monoclinic ReSbO2F8 (space group #14) by r2SCAN+rVV10 => ⟨q_Bader⟩(Re) 3.15 e, ⟨q_Bader⟩(Sb) 3.39 e, ⟨q_Bader⟩(O) -0.64 e, ⟨q_Bader⟩(F) -0.66 e
CaLa4Te5 (space group I4/mmm) by r2SCAN+rVV10 => N(E_F) 0.60 per eV per atom
SrRhCuZn (space group R3m) by DFT-r2SCAN => electric field gradient V_zz at Sr -9.39 ×10²¹ V/m², Sr quadrupolar asymmetry parameter η_Q 0.00, Sr quadrupolar coupling magnitude 69.2 MHz, max. NQR freq. (Sr) 11.5 MHz, electric field gradient V_zz at Rh 6.16 ×10²¹ V/m², Rh quadrupolar asymmetry parameter η_Q 0.00
monoclinic HfYSr2O6 (space group #14) by DFT-r2SCAN => electric field gradient V_zz at Sr -4.16 ×10²¹ V/m², Sr quadrupolar asymmetry parameter η_Q 0.08, Sr quadrupolar coupling magnitude 30.7 MHz, max. NQR freq. (Sr) 5.12 MHz, electric field gradient V_zz at Y 2.78 ×10²¹ V/m², Y quadrupolar asymmetry parameter η_Q 0.69
tetragonal Zn2TiY (space group #123) by DFT-r2SCAN => ε_2^inter(0.5 eV) 27, ε_2^inter(0.75 eV) 35, ε_2^inter(1 eV) 35, ε_2^inter(1.25 eV) 26, ε_2^inter(1.5 eV) 22, ε_2^inter(2 eV) 19
monoclinic Zn2SiF8 (space group #12) by DFT-r2SCAN => effective hole mass along the crystallographic c axis 1.2 mₑ, effective mass of holes in the a direction 15 mₑ
cubic ZnAuAgZr (space group #216) by DFT-r2SCAN => mean atomic volume 18 Å3/atom
trigonal SnScKF6 (space group #143) by DFT-r2SCAN => computed bandgap 4.9 eV
orthorhombic InYLa3 (space group #63) by DFT-r2SCAN => intensity reflection coefficient at 450 nm 63 %, intensity reflection coefficient at 550 nm 66 %, intensity reflection coefficient at 633 nm 66 %, intensity reflection coefficient at 650 nm 66 %
cubic NbK3Te4 (space group #217) by DFT-HSE06 => computed smallest direct gap 1.58 eV, computed band gap with SOC 1.40 eV, computed E_g^dir (with SOC) 1.40 eV
orthorhombic PdNbSe5 (space group #63) by r2SCAN+rVV10 => electric field gradient V_zz at Nb -3.49 ×10²¹ V/m², Nb quadrupolar asymmetry parameter η_Q 0.39, Nb quadrupolar coupling magnitude 27.0 MHz, max. NQR freq. (Nb) 4.45 MHz
tetragonal Zn4CdSc5 (space group #123) by DFT-r2SCAN => unscreened plasma frequency 3.87 eV, rms Fermi velocity ⟨v_F²⟩^(1/2) 3.78 ×10⁵ m/s, product of resistivity and mean free path 13.4 ×10⁻¹⁶ Ω m², minimum unscreened plasma frequency 3.39 eV, largest principal value of ω_p 4.08 eV, ρλ product along the best axis 12.1 ×10⁻¹⁶ Ω m²